DFT results

Formula; Space group; System; Method; Remark; Result
alpha-Si₃N₄; P31c; interstitial Pd atom (Pdᵢ); r2SCAN meta-GGA; -; "distance from the Pd atom to its nearest neighbour, N (charge +1) 2.23 Å; distance from the Pd atom to its nearest neighbour, N (charge 0) 2.31 Å; distance from the Pd atom to its nearest neighbour, Si (charge -2) 2.35 Å; distance from the Pd atom to its nearest neighbour, Si (charge -4) 2.34 Å"
Rh; Fm-3m; free-standing 1.1 nm thick (111) film, 5 atomic layers, 300 K, current along [1-21]; r2SCAN meta-GGA; "not checked against measurements; magnetic here, unlike the bulk, perhaps spuriously; functionals differ widely on its moments"; "ballistic conductance per width 24.6 G₀/nm; ballistic conductance per cross-sectional area 1.73 ×10¹⁵ S/m²; ratio to the bulk's ballistic conductance per area 0.752; ratio to the bulk's conductivity (at the same constant relaxation time) 0.616; share of the ballistic conductance in the better-conducting spin channel 50 %"
the reaction cyclo[C(CH(CH3)2)CH2CH2CH(CH3)CHCH]* → cyclo[C(CH(CH3)2)CH2CH2C(CH3)CHCH]* + H* on Ru(10-15); -; -; harmonic transition-state theory on optB88-vdW//rev-vdW-DF2; the same calculation in rev-vdW-DF2 missed its lab check on barriers; "log10 of the forward rate constant in s⁻¹ (200 °C) 11.1; log10 of the forward rate constant in s⁻¹ (300 °C) 11.5; log10 of the forward rate constant in s⁻¹ (400 °C) 11.9; log10 of the backward rate constant in s⁻¹ (300 °C, per site at unit coverages) 7.0"
LiRuGa₂; Fm3̄m; single-crystalline, (001) top surface, in-plane current with I ⟂ [110], specularity parameter p = 0 at all surfaces; r2SCAN + a Boltzmann size-effect model; "not checked against measurements; its bulk resistivity comes from a calculation that missed its lab check"; "thin-film resistivity at 295 K (5 nm thick) 32.9 μΩ cm; thin-film resistivity at 295 K (10 nm thick) 27.9 μΩ cm; thin-film resistivity at 295 K (20 nm thick) 25.4 μΩ cm"